DFT results

| Crystal | Space group | Theory | Remark | Formation energy [eV per atom] | expt. |
|---|---|---|---|---|---|
| Hf6InBi | Pm-3, #200 | DFT-PBEsol | - | -0.1 | - |
| La3Al15Si5O37 | Cc, #9 | DFT-HSE06 | - | -3.0 | - |
| ZrZnPbAl | Pmmm, #47 | DFT-r2SCAN | - | -0.2 | - |
| B13P2 | R-3m | RPA@r²SCAN | - | 0.1 | formation enthalpy -167 kJ/mol, or -0.115 eV/atom (298 K) |
| YRu | R-3m, #166 | DFT-r2SCAN | - | 0.1 | - |
| Cu4ZnPb | P-1, #2 | PET-OMat-S (machine-learned potential) | - | 0.1 | - |
| WTaRe2Te8 | Imm2, #44 | DFT (LDA) | doubtful: it includes the strain energy of another functional's geometry | 0.1 | - |
| Sr2ZrO2Se2 | I4/mmm, #139 | SevenNet-0 (machine-learned potential) | - | -2.5 | - |